Computed values

InAlP2 (space group No. 115), Ag_In
functional: HSE06 hybrid DFT
d_min(Ag–P), q = +1: 2.49 angstrom
Δr(Ag) from the lattice site, q = +1: 0.02 angstrom
d_min(Ag–P), q = 0: 2.50 angstrom
Δr(Ag) from the lattice site, q = 0: 0.01 angstrom
d_min(Ag–P), q = -1: 2.49 angstrom
Δr(Ag) from the lattice site, q = -1: 0.01 angstrom

rutile GeO2 (space group No. 136), Co_Ge, N↑ − N↓ equivalent to 1 μB at q = 0 and 0 μB at q = -1
functional: r2SCAN meta-GGA
remark: a lower electronic state was found; such energies were too low in their lab check
vertical emission energy for radiative electron capture at charge state 0: 1.03 eV
vertical photoionization energy for electron emission from charge state -1: 2.31 eV
photon energy of vertical emission on hole capture at charge -1, if radiative: 0.19 eV
vertical excitation energy from the VBM to the defect level, initial charge state 0: 1.48 eV

Ir(111), with a quarter layer of O in fcc hollows (2×2), after adsorbing 7.9 F per nm², reaction 1/2 F2(g) → F(surface), 1.02 nm² cell
functional: RPBE//r²SCAN+rVV10
remark: r2SCAN+rVV10 missed its lab check; a rebuilt layer, which a real surface needn't reach
cumulative average reaction energy up to this coverage, starting from zero: -1.91 eV
interval-averaged reaction energy (coverage from 3.9/nm² to the current coverage): -1.65 eV

hexagonal La2O3 (space group No. 164), substitutional vanadium impurity at the La site, N↑ − N↓ equivalent to 1 μB at q = +1 and 2 μB at q = 0
functional: r2SCAN meta-GGA
remark: such energies were too low in their lab check
vertical emission energy for radiative electron capture at charge state +1: 0.47 eV
vertical photoionization energy for electron emission from charge state 0: 2.89 eV

HfZrO4 (space group No. 7), Al_Hf–Ta_Hf center, polar orthorhombic phase, alternating Hf/Zr (001) layers, charge state 0
functional: r2SCAN meta-GGA
Bader partial charge q on one oxygen atom lying 1.0 Å from the defect center: -1.39 e
Bader partial charge q on one oxygen atom lying 1.6 Å from the defect center: -1.23 e
net Bader charge of one oxygen atom located 2.4 Å from the center of the defect, for the lower-valued of 2 kinds of site there: -1.42 e
q_Bader(O) for one atom 2.4 Å from the defect center (higher of 2 distinct values at this distance): -1.29 e
Bader partial charge q on one oxygen atom lying 2.7 Å from the defect center: -1.43 e
Bader partial charge q on one oxygen atom lying 2.8 Å from the defect center: -1.37 e

Si, Ru_i, neutral charge state, spin magnetic moment 2 μB
functional: r2SCAN meta-GGA
nearest-neighbor Ru–Si distance (4 Si atoms): 2.44 angstrom
force constant k of the Ru–Si stretch (4 nearest Si atoms): 4.5 eV/Å²
d(Ru–Si) for the 5th–10th nearest Si atoms: 2.72 angstrom
k_stretch(Ru–Si) for the 5th–10th nearest Si: 1.3 eV/Å²

InGaZnO4 in the R3m structure with 25% Ge occupancy of the Zn positions (dopant density 3.1×10²¹ cm⁻³), crystalline, Ga and Zn in distinct layers, ordered neutral dopants, lattice constants fixed at pristine r2SCAN values, dopant site symmetry m, SOC neglected
functional: HSE06 on r²SCAN geometries
remark: not checked against measurements
calculated forbidden energy gap of the dopant-free host: 2.996 eV

initially bare 4H-SiC(11-20), after adsorbing 7.5 O per nm², 1.07 nm² cell
functional: rev-vdW-DF2//r²SCAN+rVV10
remark: a rebuilt layer, which a real surface needn't reach; r2SCAN+rVV10 missed its lab check on level shifts
modification-induced vacuum level shift, measured against the potential deep inside the slab: 0.47 eV

the reaction CH3C(CH3)NCHCHN* → CH3C(CH2)NCHCHN* + H* on Al-terminated NiAl(100)
functional: rev-vdW-DF2
TS C···H distance (bond cleavage): 1.60 angstrom
imaginary frequency of the transition state (magnitude, rigid slab): 912 cm^-1
net charge on the adsorbate at the saddle point (Bader partitioning): -2.68 e
zero-point energy contribution to the forward activation barrier: -0.17 eV

SiO2/Si3N4 interface, N atom (bonded to 2 Si at 1.72 to 1.77 Å and 1 Sb at 2.18 Å; bonded to the added Sb; 5.1 Å into the amorphous Si3N4 from the other interface) at a Si dangling bond (backed by three N) with Sb in place of the Si (charge 0; 6.6 Å into the amorphous Si3N4 from the interface) in a stack
functional: r²SCAN ΔSCF on HSE06 geometries
remark: atoms' shifts narrowly missed their lab check; one small model of the interface
N 1s core-level shift relative to the same atom in the defect-free structure: -0.57 eV

F-terminated α-Al2O3(0001) (10.2 F/nm²), reaction Al(OH)* + 2 F* → Al vacancy + AlF2(OH)(g) at a top Al atom (originally bonded to 3 F and 3 O), 1.37 nm² cell of a rebuilt version of the surface
functional: rev-vdW-DF2//r²SCAN+rVV10
remark: not checked against measurements; the surface has many rebuilt forms, and lower ones may exist
desorption energy of the volatile etch product: 4.70 eV

α-quartz SiO2, Mg_Si–S_O center, charge +1, spin 1/2, about C1 symmetry, nucleus: O with 2 Si at 1.61 to 1.64 Å, 3.01 Å from the atom with the most spin
functional: HSE06 hybrid DFT
remark: this charge is never the stable one
net p-electron spin within the atom's projector augmented-wave sphere: 0.009 electrons

AlN, B_Al–Si_Al center, charge +1, C1 symmetry, local vibrational mode: the 2nd highest of 4
functional: r2SCAN meta-GGA
remark: may lie within the host's longitudinal optical band
isotopic shift Δν in the harmonic approximation (¹⁰B relative to ¹¹B at the B atom of the defect): 24.2 cm^-1

Ru(0001)-(2×2)-O (hcp hollow, 1/4 ML), band of the symmetric Ti-O stretch of O bonded to three Ru and Ti (mixed with the Ru-O stretch of O bonded to three Ru and Ti; one mode per cell) at the reacting site after the step Ti(NMe2)4 → Ti(NMe2)3* + NMe2*, 1.0 nm² supercell
functional: rev-vdW-DF2
remark: not checked against measurements; the product may have lower forms
surface-normal component of the infrared intensity per cell: 21 km/mol

clean (110) surface of tantalum, O atom (bonded to 3 Ta of the surface) of reacted NO (split into N (on Ta) and O (on Ta)), adsorbate coverage of 0.81 per nm²
functional: r²SCAN on r²SCAN+rVV10 geometries
remark: other products may be lower
ground-state QTAIM charge of O: -1.24 e
QTAIM charge of O in the presence of the core hole, including the hole's charge: -0.80 e
increase in the adsorbate's Bader electron population with the core hole (an overestimate of the charge transfer): 0.56

the aqueous oxidation of the Si-Si bond of Si(NH2)3-SiH3 (a cluster model of silicon-rich nitride) by H2O2, 3 further explicit waters, etchant at 1 mol/L, multistep oxidation
functional: DLPNO-CCSD(T)/CBS//B3LYP-D4 plus ωB97M-V/SMD solvation
remark: this method missed its lab check; the change with temperature is unreliable
lg(k/s⁻¹) per bond from Eyring theory at 80 °C and c(etchant) = 1 mol/L: 3.0

Hf_Si near the interface of amorphous SiO2 capped with orthorhombic Hf0.5Zr0.5O2(100), layer: amorphous SiO2, distance from interface 2: 1.2 Å, bonded atoms: 4 O
functional: TASK
remark: one site in one model; a metastable level in HSE06; its rebonding leaves an atom further out short of a bond; involves a charge at which the stack's own anions bond to each other; the same calculation in HSE06 missed its lab check
Fermi energy, from the orthorhombic Hf0.5Zr0.5O2 VBM, at which charge states +2 and +1 are equally stable: 0.79 eV

cleavage of CH3CH(CH3)OH* into CH3CH(CH2)OH* and H* on the (111) face of rhodium predosed with 2.5 Me-amd per square nanometre, 1.57 nm² cell, Me-amd: N,N'-dimethylacetamidinate
functional: rev-vdW-DF2
remark: this method missed its lab check on clean surfaces' barriers
activation energy from the adsorbed reactant: 0.79 eV

rhombohedral BaTiO3, K_Ba
functional: HSE06 hybrid DFT
remark: the host's gap is unsure; not checked against measurements
(+1/-1) thermodynamic transition level above the valence band edge: 0.73 eV
(+1/-1) thermodynamic transition level below the conduction band edge: 3.43 eV

reaction Ni(CH2CHCH2)(Cp)* → Ni(cyclo[CCHCHCHCH])(CH2CHCH2)* + H* on Ni-terminated δ-Ni2Si(100) (axes b < a < c) precovered with 2.9 N(CH3)2 per nm², 1.05 nm² surface supercell
functional: rev-vdW-DF2
remark: the layer rearranges into a higher form than its reference, and a lower one may exist
TS C···H distance (bond cleavage): 1.99 angstrom
imaginary frequency of the transition state (magnitude, rigid slab): 364 cm^-1
net charge on the adsorbate at the saddle point (Bader partitioning): -0.73 e
zero-point energy contribution to the forward activation barrier: -0.20 eV

hydroxylated ZnO(10-10) surface of wurtzite with 3.0 terminal OH, 3.0 bridging OH and 3.0 H2O molecules per nm², C atom (in C8H25HfN4; bonded to 3 H and N; one of 8 alike) of reacted Hf(NMe2)4 (turned into C8H25HfN4 (with H from the slab, on O)), adsorbate coverage of 0.75 per nm²
functional: r²SCAN+rVV10
remark: other products may be lower
smallest bonded C–H distance: 1.09 angstrom
longest C–H bond: 1.10 angstrom
length of the C–N bond: 1.44 angstrom
height relative to the topmost heavy atom of the surface before adsorption: 4.1 angstrom

a-InGaZnO (In:Ga:Zn = 1:4:1), O atom (bonded to 3 Ga; 2.59 Å from the defect) at an O vacancy holding one H (charge +1; as H on metal; the missing O was bonded to 2 Ga and 1 Zn; nearest metals Ga at 1.7 Å, Ga at 2.2 Å, Zn at 2.7 Å, Ga at 2.9 Å and Ga at 3.5 Å)
functional: r2SCAN meta-GGA
remark: not checked against measurements; a learned potential made the glass; without the cell's charged background, about 0.2 eV higher per unit of positive charge; with the core hole its sign may differ
initial-state contribution to the O 1s binding energy shift from the average over O atoms in the defect-free film: 0.19 eV
O 1s binding energy shift without final-state effects, relative to the same atom in the absence of the defect: 0.37 eV

slab model of the orthorhombic Pca21 ZrO2 (010) surface (free-standing, 6 cation layers), polar axis c, 2×1 cell, bare, 2 Al for Zr and 1 O vacancy per 54 Å² cell, dopants in the middle layers
functional: r²SCAN on r²SCAN+rVV10 geometries
remark: not checked against measurements; the doped film is only metastable; includes a rearrangement of a face
energy of solution with corundum consumed and monoclinic ZrO2 released: 0.614 eV per Al
absolute change on doping in the vacuum-level difference between the two faces: 0.04 eV

baddeleyite-type HfO2, La_Hf–Sn_Hf center, charge 0, spin 1/2, about C1 symmetry, nucleus: La with 7 O at 2.23 to 2.48 Å, part of the defect, 4.45 Å from the atom with the most spin
functional: PBEsol on HSE06 geometries
local spin population from Voronoi analysis: 0.019 electrons

homogeneous gas reaction in which TiH3F and AlH3 swap ligands to yield TiH4 and AlH2F
functional: PW6B95-D3(BJ)//ωB97X-D3(BJ)
remark: not checked against measurements
enthalpy change of the reaction at 298 K: 57.7 kJ mol⁻¹

diamond (Fd-3m) with Sn on 1.56% of the C sites (2.8×10²¹ cm⁻³), periodic array of neutral dopants, at the undoped r2SCAN lattice, no spin-orbit coupling
functional: HSE06 on r²SCAN geometries
remark: not checked against measurements; other states lie between the host-like edges
calculated E_LUMO − E_HOMO of the doped cell over the sampled k-points: 4.645 eV

bare, unpassivated (10-10) GaN, surface Ga atom (bonded to H and 3 N; 0.1 Å above the adsorbate-free surface's top heavy atom; one of 2 alike) beside reacted Si2H6 (split into H4Si2 (on N) and 2 × H (on Ga)), adsorbate coverage of 1.01 per nm²
functional: HSE06 ΔSCF on r²SCAN+rVV10 geometries
remark: its lab check passed, but had no case like this; its calibration, in a metal, may not carry over; other products may be lower
BE(Ga 2p3/2) relative to E_vac of the surface prior to adsorption (single-line experimental calibration): 1121.85 eV

a-InGaZnO (In:Ga:Zn = 3:2:1), Zn atom (bonded to 4 O; 2.64 Å from the defect) at interstitial H (charge -1; as a hydroxyl; nearest metals Ga at 2.5 Å, In at 2.6 Å, Zn at 2.6 Å, Zn at 3.0 Å and In at 3.1 Å)
functional: r2SCAN meta-GGA
remark: not checked against measurements; a learned potential made the glass; it may ionize in a larger cell; metals trap two of the electrons, and in HSE06 such forms are almost never as stable as charge +1; includes a lasting rearrangement of the glass; without the cell's charged background, about 0.2 eV higher per unit of positive charge; with the core hole its sign may differ
initial-state contribution to the Zn 1s binding energy shift from the average over Zn atoms in the defect-free film: 0.02 eV
Zn 1s binding energy shift without final-state effects, relative to the same atom in the absence of the defect: 0.12 eV

RuSi (space group Pm-3m), Y migration by the vacancy mechanism, on Ru's site, paired with a vacancy of Ru
functional: optB86b-vdW on r²SCAN geometries
remark: not checked against measurements; an upper bound; activation energies built on it missed their lab check
barrier to long-range 3D migration: 3.12 eV
energy of the highest solute–vacancy exchange transition state above the lowest-energy solute–vacancy pair: 2.01 eV

a-InGaZnO (In:Ga:Zn = 2:3:1), Ga atom (bonded to 4 O; to 5 O without the defect; 3.01 Å from the defect) at an O vacancy (charge +2; the missing O was bonded to 1 In and 2 Ga; nearest metals Ga at 2.0 Å, In at 2.0 Å, Ga at 3.0 Å, Ga at 3.1 Å and Ga at 3.5 Å)
functional: r2SCAN meta-GGA
remark: such values missed their lab check; a learned potential made the glass
quadrupole interaction constant C_Q of the ⁷¹Ga nucleus: -25.6 MHz
EFG asymmetry parameter η: 0.38

reaction of TaHCl4 with H2 to form TaH2Cl3 and HCl in the gas phase
functional: transition-state theory with Eckart tunneling on r²SCAN-D4//ωB97X-D3(BJ)
remark: the same calculation in ωB97M-V missed its lab check on rates
log10 k at 100 °C (high-pressure limit, k in cm³ molecule⁻¹ s⁻¹): -30.8
log10 k at 200 °C (high-pressure limit, k in cm³ molecule⁻¹ s⁻¹): -26.8
log10 k at 300 °C (high-pressure limit, k in cm³ molecule⁻¹ s⁻¹): -24.1
log10 k at 400 °C (high-pressure limit, k in cm³ molecule⁻¹ s⁻¹): -22.2

polar orthorhombic (Pca21) Hf0.5Zr0.5O2 with N on 3.12% of the anion sites and compensating vacancies on 1.56% of the O sites, (111) film at 0% biaxial strain, one quasi-random Hf16Zr16O61N2 cell
functional: r²SCAN+rVV10
average Bader charge of Hf: 2.72 e
average Bader charge of Zr: 2.67 e
average Bader charge of O: -1.36 e
average Bader charge of N: -1.71 e